Simulation summary

crystal; symmetry; case; theory; result
SbTe5; P2/m; +1% biaxial strain parallel to (001); r²SCAN; "distance from antimony to the furthest atom in its first coordination sphere 3.142 Å; strain perpendicular to the (001) plane -1.392 %"
Al2Ga2SbAs3; Pmm2; -0.75% biaxial strain parallel to (001); HSE; "distance from antimony to the furthest atom in its first coordination sphere 2.610 Å; strain perpendicular to the (001) plane 0.677 %"
Ga2NSb; Pmc21; -; r²SCAN; distance from antimony to the furthest atom in its first coordination sphere 2.685 Å
Ga5Al3Sb4As4; Amm2; -; r²SCAN; distance from antimony to the furthest atom in its first coordination sphere 2.636 Å
Co2SbAsS2; P21; +2% uniaxial strain along [001]; HSE; "distance from antimony to the furthest atom in its first coordination sphere 2.498 Å; mean transverse strain ε_trans -0.220 %"
Ir2SbAsSe2; P21; -1.5% uniaxial strain along [001]; r²SCAN; "distance from antimony to the furthest atom in its first coordination sphere 2.578 Å; mean transverse strain ε_trans 0.284 %"
Rb4Li2BiSb; Amm2; ε_[001] = +1.5%, uniaxial; HSE; "distance from antimony to the furthest atom in its first coordination sphere 2.693 Å; mean transverse strain ε_trans -0.422 %"
InSb2Te; P-1; -1.5% biaxial strain parallel to (010); GGA-PBEsol; "distance from antimony to the furthest atom in its first coordination sphere 3.238 Å; strain perpendicular to the (010) plane 0.729 %"